First-principles data

[DFT-HSE06] near-interface C dangling bond with three Si neighbours at nitrided SiO₂ on the (0001) and (000-1) faces of 4H-SiC, 1.0 Å into the 4H-SiC from interface 2, the C face, (000-1), of 4H-SiC against nitrided SiO2 (remark: one site in one model; shallow levels aren't counted): equilibrium charge state for EF = E_VBM of 4H-SiC = 0.00 e, q at EF = E_CBM (4H-SiC) = -1 e
[TASK] O-vacancy defect near the Al₂O₃–4H-SiC(0001) interface, Al₂O₃/4H-SiC interface #2 (C-face, (000-1)), 5.3 Å on the amorphous Al₂O₃ side, bonded to 3 Al (remark: one site in one model; shallow levels aren't counted; a lower structure may be missing): equilibrium charge state for EF = E_VBM of 4H-SiC = 2 e, q at EF = E_CBM (4H-SiC) = 0.00 e